formula & system & theory & remark & Al 2p3/2 BE shift from the substrate signal [eV] \\
\hline
bare (0001) surface of α-Al$_{2}$O$_{3}$ & surface Al atom (bonded to 5 O; 1.5 Å below the adsorbate-free surface's top heavy atom) beside reacted SiMe3(OMe) (split into C3H9OSi (on Al and O) and CH3 (on Al)), coverage 0.73 per nm² & PBEsol ΔSCF on r²SCAN+rVV10 geometries & its lab check passed, but had no case like this; other products may be lower & 0.24 \\